First-principles data

formula; system; method; remark; transition-state energy referenced to the vapor-phase reactant [eV]
reaction Ru(acac)2(CO)2* → Ru(acac)2(CO)* + CO* on Ru(0001) precovered with 3.8 NH per nm²; 1.59 nm² cell, acac: acetylacetonate; optB88-vdW//rev-vdW-DF2; "the same calculation in rev-vdW-DF2 missed its lab check on clean surfaces' barriers; any barrier to entering the layer is left out"; -2.19
the reaction CH3CH2OH* → CH3CH2O* + H* on Mo(110) precovered with 2.3 (Cp) per nm²; 1.75 nm² cell; RPBE//rev-vdW-DF2; any barrier to entering the layer is left out; 0.65
HCOOH* to HCO* + OH* conversion on an acac-precovered Rh(111) surface (1.9 acac per nm²); 1.57 nm² cell, acac: acetylacetonate; optB88-vdW//rev-vdW-DF2; "the same calculation in rev-vdW-DF2 missed its lab check on clean surfaces' barriers; any barrier to entering the layer is left out"; -0.52